DFT results

Compound & Symmetry & Case & experimental value & Functional & Remark & Result \\
\hline
CoRuVMg & F-43m, #216 & Ru_Mg^{0} center, relative to the pure elements, supercell of 32 atoms & - & r²SCAN & - & defect formation energy 0.73 eV \\
ZrTa2MoC3 & Cm & - & - & r²SCAN+SOC & - & theoretical band gap 0.00 eV \\
MoTaTi4Zr2Ge4 & I4mm, #107 & - & - & HSE & - & theoretical band gap 0.00 eV \\
Al2BaSi2 & I4/mmm, #139 & V_Si^{0} center, relative to the pure elements, supercell of 25 atoms & - & GGA-PBEsol & - & defect formation energy 1.11 eV \\
In6TeO12 & R-3 & S substituting for O (2-fold site), 8.33% S & - & TASK & - & theoretical widest gap near the Fermi level 2.046 eV; theoretical gap between filled and empty levels 2.046 eV \\
Sn3Rh9Y3Si2 & P-62m, #189 & V_Si^{0} center, 34-atom supercell & - & mTASK & - & density of states within about 0.4 eV of the Fermi level 0.341 states/eV per atom \\
SnV2 & I4/mmm, #139 & (101)-oriented surface, slab thickness = 6.1 Å & - & LDA & doubtful: it includes the strain energy of another functional's geometry & surface energy 2.21 J/m² \\
AlRuNbMg & F-43m, #216 & - & - & r²SCAN & - & theoretical band gap 0.51 eV \\
In7P6As & R3m & S substituting for P (site 6 of 6), 5.56% S & - & GGA-PBEsol & - & theoretical gap between filled and empty levels 0.000 eV \\
AgCu8 & R-3 & (0001) surface, 12.5 Å film & - & r²SCAN+SOC & - & work function 4.75 eV \\
Sn4Pt2Rh & R-3m, #166 & - & - & HSE & - & density of states within about 0.2 eV of the Fermi level 0.286 states/eV per atom \\
SnBi12O20 & I23, #197 & - & - & r²SCAN & - & energy of formation -1.32 eV per atom \\
NbMo4 & - & (010) film, about 9 Å thick ({110} on the underlying cubic axes), with W for the outermost Mo & - & SG4 & - & work function 4.72 eV \\
V2Sc2O7 & C2/m, #12 & S_O center (2-fold site), 14.3% S doping & - & PBEsol+DMFT & - & largest lasting moment of a d shell in the paramagnet 0.824 μB; largest instantaneous moment of a d shell 1.684 μB \\
Ga2O3 (gallium oxide) & R3m, #160 & Si_Ga center (5-fold site), 1/14 substitution & - & WC & doubtful: it includes the strain energy of another functional's geometry & substitution energy -1.76 eV \\
Heusler HfPd2Al & Fm-3m & (110) surface, 6.7 Å film & - & GGA-PBEsol & - & surface energy 1.64 J/m² \\
ordered Ga0.2Al0.8N & I-4, #82 & (100)-oriented surface, slab thickness = 13.9 Å & - & GGA-PBEsol & - & electron affinity 4.96 eV \\
ordered W0.5Mo0.5STe & R3m, #160 & Bi_S center (next to 3 Mo), 1/8 substitution & - & HSE & doubtful & net spin moment of the cell 0.500 μB; largest spin moment on one atom 0.099 μB \\
Mo6Zr2S15Cl & P1, #1 & - & - & r²SCAN+D3(BJ) & - & lattice constant a 6.492 Å; lattice constant b 6.540 Å; lattice constant c 12.70 Å \\
ordered Zn0.75Hg0.25S0.75Te0.25 & Amm2, #38 & - & - & r²SCAN & - & hole mass (harmonic mean over directions) 0.275 m_e \\
ordered Mg0.75Zn0.25O & Cm, #8 & Li_Mg center (site 1 of 3), 1/12 substitution & - & DD-PBE0 & - & theoretical widest gap near the Fermi level 4.104 eV; theoretical gap between filled and empty levels 1.208 eV; net spin moment of the cell 1 μB; largest spin moment on one atom 0.343 μB \\
ordered ZnS0.25Te0.75 & R3m, #160 & Zn_Te^{0} center (site 3 of 3), 32-atom supercell & - & GGA-PBEsol & - & theoretical gap between filled and empty levels 0.000 eV \\
TaTiCrC3 & Cm, #8 & V_Ta^{0} center (site 2 of 2), 24-atom supercell & - & HSE & - & density of states within about 0.4 eV of the Fermi level 0.230 states/eV per atom; spin polarisation near the Fermi level -14.02 %; net spin moment of the cell 0.113 μB; largest spin moment on one atom 1.812 μB \\
PdPt2B & Cmcm, #63 & (100)-oriented surface, slab thickness = 8.4 Å & - & GGA-PBEsol & - & surface energy 1.95 J/m² \\
VNbTi4Si4 & P4/m, #83 & - & - & r²SCAN & - & energy of formation -0.77 eV per atom \\
Rh4Sc & I4/m, #87 & (110)-oriented surface, slab thickness = 12.9 Å & - & HSE & doubtful: it includes the strain energy of another functional's geometry & surface energy 2.58 J/m² \\
Ag3TeSe3Br & R3m, #160 & - & - & DSH & - & theoretical band gap 2.12 eV \\
ordered AlP0.4As0.4Sb0.2 & R3m, #160 & - & - & GGA-PBEsol & doubtful: the gap is so narrow that the bands may be inverted & mean electron mass 0.32 electron masses \\
InN & F-43m & Zr substituting for In, 12.5% Zr & undoped InN (zincblende, F-43m): band gap = 0.61 eV (direct) & HSE & - & theoretical widest gap near the Fermi level 0.665 eV; theoretical gap between filled and empty levels 0.000 eV \\
TaTi2Si2 & P4/mbm, #127 & - & - & rev-vdW-DF2 & - & density of states within about 0.2 eV of the Fermi level 0.458 states/eV per atom \\
HfGeO4 (hafnium germanate) & I41/amd, #141 & - & - & revTPSS & - & mean electron mass 0.43 electron masses \\
ordered Cd0.4Zn0.6S0.2Se0.8 & C2, #5 & Se_S^{0} center, relative to the pure elements, supercell of 40 atoms & - & r²SCAN & - & defect formation energy 0.22 eV \\